| crystal | symmetry | case | functional | remark | result |
|---|---|---|---|---|---|
| Ta(NtBu)(NEt2)3 adsorbed on a free monolayer of WSe2 | - | molecular adsorption, coverage 0.66 nm⁻² | ωB97M-V//r²SCAN+rVV10 | not checked against measurements | adsorption energy E_ads (negative = exothermic) -1.24 eV |
| Co2Si | Pnma | Si randomly substituted for Co, defects on 12.0 out of 100 sites in the crystal or 18% of cobalt positions, ferromagnetic start, no atomic motion, orientational average, majority and minority spins conducting in parallel | r²SCAN + Kubo-Greenwood on PBEsol geometries | spin mixing could raise it; the host has few or slow carriers, so it may be off severalfold; any ferromagnetism of this host is weak, and may not be real; a cell changed shape, which a film might not allow; this functional tends to overestimate metals' moments | residual resistivity ρ0 206 μΩ-cm; ratio of residual resistivity ρ0 to defect content 17 μΩ cm per % of sites |
| C | Fd-3m | magnesium substitutional adjacent to an oxygen substitutional, charge +1, spin 3/2, about Cs symmetry, nucleus: C with 4 C at 1.52 to 1.55 Å, 4.74 Å from the atom with the most spin, mean of 4 alike | HSE | the ground state is unsure | A(¹³C) principal value (smallest in magnitude) 6.46 MHz; ¹³C hyperfine principal value A2 (intermediate in magnitude) 6.58 MHz; ¹³C hyperfine tensor eigenvalue with the largest absolute value 11.8 MHz; core-polarization correction to the ¹³C Fermi-contact hyperfine coupling -1.60 MHz |
| hydroxylated monoclinic ZrO2(-111), with 4.5 bridging OH per nm² | - | reaction O-H* + Zr(NEt2)4 → O-Zr(NEt2)3* + HNEt2 (first ligand exchange), 1.33 nm² cell | rev-vdW-DF2//r²SCAN+rVV10 | r2SCAN+rVV10 missed its lab check on barriers; a barrierless path may exist; includes a rearrangement after desorption | overall kinetic barrier (largest E_later − E_earlier over all pairs of states, counting desorption) 0.18 eV |
| Hf(HCl)(NH)Cl3(a) → Hf(NH)Cl3(a) + HCl(a), HfN(100), Hf/N termination | - | - | RPBE//rev-vdW-DF2 | freeing the products takes more than this barrier; only an estimate, as no saddle converged; a reactant or product has no intact minimum | activation energy from the adsorbed reactant 0.06 eV |
| PH3 adsorbed on β-Si3N4(10-10) with 4.5 NH2 and 4.5 NH per nm² | - | coverage 0.76 per nm², intact | r²SCAN+rVV10 | - | min. nonbonded d(P···H), P in adsorbate, H in surface 2.93 Å; maximum adsorption-induced P–H bond length change 0.002 Å |
| reaction NiCp2(g) + 5/16 (CH3)3CNH2(g) → Ni(s) + 35/16 CpH(g) + 5/16 HCN(g) | - | - | CCSD(T) with measured sublimation enthalpies | - | heat of reaction at 298 K (ΔH) 0.97 eV |
| β-Ga2O3 | C2/m | nitrogen substitutional on oxygen adjacent to a zinc substitutional on gallium, most stable configuration of each charge state | HSE | the pair may not be bound; not checked against measurements | charge-state -2 relaxation volume, Fermi level pinned to the valence band edge 9.1 Å³; defect relaxation volume in charge state -2 at EF = E_CBM -5.8 Å³; ∂E^f/∂ε_biax, (001) plane, tensile ε > 0, q = -2, EF = VBM -161 meV/%; strain coefficient of the formation energy for uniaxial stress along [100], tension positive, charge state q = -2, EF = VBM -45 meV/% |
| antiparallel CdI2-type ZnI2 bilayer, AbC AcB → AbC BaC interlayer sliding | - | site letters run upward through the stack, cations lowercase and anions uppercase | HSE06-D3(BJ) on r²SCAN+rVV10 geometries | not checked against measurements | change in the electrostatic potential rise from the vacuum below to the vacuum above -9.9 mV; 2D switchable OOP polarization (half the absolute change in dipole moment per area) 0.044 pC/m |
| a-HfO2 with each replaced O exchanged for 2 F, 0.8 per nm², starting from the bare surface | - | recoil ejection of HfF from the surface, E_kick = 20.49 eV away from the surface along its normal, on HfF as a whole incl. bridging ligands, single run, 5 Hf-O and 1 F-Hf anchoring bonds, Hf 1.08 Å below the topmost atom, 1.19 nm² cell, 0 K, fragment tracked as kicked atoms with attached ligands, dissociated ones removed | r²SCAN molecular dynamics | a learned potential made the glass | magnetic moment within the departing fragment's atomic spheres at 13.28 fs 0.00 μ_B; magnetic moment within the departing fragment's atomic spheres at 24.21 fs 0.00 μ_B; magnetic moment within the departing fragment's atomic spheres at 37.84 fs 0.00 μ_B; magnetic moment within the departing fragment's atomic spheres at 51.91 fs 0.00 μ_B; magnetic moment within the departing fragment's atomic spheres at 67.86 fs 0.00 μ_B; magnetic moment within the departing fragment's atomic spheres at 85.69 fs 0.00 μ_B |
| *SiH3CH3 decomposition to *CH3 + *SiH3 over the Si-terminated (10-12) facet of TaSi2 already covered by 9.2 Cl adatoms per nm² | - | surface cell area 1.53 nm² | rev-vdW-DF2 | not checked against measurements; the surface itself rearranges; the layer rearranges into a higher form than its reference, and a lower one may exist; the layer has a lower arrangement that the search missed; may include a further rebuilding of the surface; the layer is metastable | reaction energy at infinite separation of the adsorbed species 1.25 eV |
| amorphous In-Zn oxide (In:Zn = 5:1) | - | O atom (bonded to 2 In and 1 Zn; to 3 In and 1 Zn without the defect; 3.52 Å from the defect) at interstitial H (charge +1; as a hydroxyl; nearest metals Zn at 2.4 Å, In at 2.6 Å, In at 2.7 Å, In at 3.0 Å and In at 3.1 Å) | r²SCAN | not checked against measurements; a learned potential made the glass; without the cell's charged background, about 0.2 eV higher per unit of positive charge; with the core hole its sign may differ | O 1s binding energy shift in the initial-state approximation, relative to the O mean in the pristine film -0.10 eV; O 1s binding energy shift without final-state effects, relative to the same atom in the absence of the defect 0.06 eV |